Simulation summary

Calculations on InGa2N3 (Cmc21) with the study of doping limits (r2SCAN+rVV10, against HSE06's band edges) yield an EC − EF at the n-type doping limit of -1.41 eV, a VBM-referenced Fermi energy at the hole-doping limit of 0.04 eV and a min(n-type doping limit below CBM, p-type doping limit above VBM) of -1.41 eV.
With HSE06, we obtain for Ba3Lu2O6 (I4/mmm) a magnetic moment per atom of 0.00 μB/atom.
With r2SCAN+rVV10, we obtain for the Sr2GaTaO6 (001) surface (I4/m) a γ_surf of 1.54 J m⁻².
With r2SCAN, we obtain for Ag6Mo10O33 (P-1) a mass per unit volume of 5.44 g/cm^3, an energy relative to competing phases of 15 meV atom⁻¹ and an E_coh of 5.15 eV/atom. As measured, it has a density of 5.26 g/cm³ (single crystal, X-ray density).
With PBEsol, we obtain for V3AsN (Cmcm) a bulk modulus K of 216 GPa.
With r2SCAN, we obtain for NaTlBaO3 (C2/c) an average volume per atom of 16.3 Å³/atom.
Calculations on the RbTmBr4 (331) surface (C2/c) with r2SCAN+rVV10 yield a γ_surf of 0.15 J m⁻².
Calculations on MgRh2Sb (Fm-3m) with r2SCAN yield a magnetic moment per atom of 0.21 μB/atom.
Calculations on the ScNbP (101) surface (Pnma) with r2SCAN yield a WF of 3.52 eV.
Calculations on Sc2Te3 (P3m1) with r2SCAN+rVV10 yield a magnetic moment per atom of 0.00 μB/atom.
Calculations on Ga2GeO5 (P-1) with HSE06 yield a theoretical electronic band gap of 4.61 eV.
With DD-r2SCANH with spin-orbit coupling, we obtain for AgGaGe2Se6 (Cc) a DD-r2SCANH minimum direct gap minus fundamental gap of 0.03 eV.
Calculations on DyMn2Si2 (I4/mmm) with r2SCAN yield a shear elastic modulus of 90 GPa and a Young's modulus of elasticity of 220 GPa.
With HSE06, we obtain for BaAlSiH (P3m1) a theoretical electronic band gap of 1.20 eV.
With HSE06, we obtain for CuZn3InS5 (C2221) a theoretical electronic band gap of 2.01 eV.
Calculations on Zr24W7N48Se (Cm) with HSE06 yield a theoretical electronic band gap of 2.61 eV.